Task: estimate the GGA-PBEsol result for monoclinic Ba2Ca2Au4BiSb3 (Cm).
Answer: average volume per atom 27.2 Å³ per atom

Task: estimate the PBEsol+DMFT result for Sc6Ru3Au2 (Immm).
Answer: calculated bandgap 0.00 eV

Task: estimate the r2SCAN0 result for monoclinic KScS2 (C2) (in the unit cell of KAlS2).
Answer: calculated bandgap 4.12 eV

Q: What does GGA-PBEsol give for Ca2MgRhO6 (R-3)?
A: The calculated bandgap is 0.00 eV.

Q: What does GGA-PBEsol give for tetragonal Ir4HgAl3 (P4/mmm)?
A: The average volume per atom is 14.3 Å³ per atom.

Task: estimate the r²SCAN result for orthorhombic Pt5Ag3 (Amm2) (under biaxial strain of +0.5% in the (001) plane).
Answer: density of electronic states g(E) within roughly 0.2 eV on either side of the Fermi level 0.762 states/eV per atom, energy difference ΔE with respect to the unstrained lattice 0.754 meV atom⁻¹ and ⟨σ∥⟩ (tension positive) 1.492 GPa

Task: estimate the r²SCAN result for monoclinic Hf2TiPd2Ni2Sb4 (Pm) (at 8 gigapascals).
Answer: unit-cell parameter a 6.592 Å, b-axis lattice constant 4.004 Å, unit-cell parameter c 7.509 Å, theoretical density 10.24 g/cm³, average nearest-neighbour interatomic distance 2.558 Å and minimum first-shell coordination distance d_min of Sb 2.473 Å

Task: estimate the r2SCAN-L result for tetragonal In2AlP3 (I4/mmm) (in the unit cell of In2AlAs3).
Answer: density of electronic states g(E) within roughly 0.2 eV on either side of the Fermi level 0.523 states/eV per atom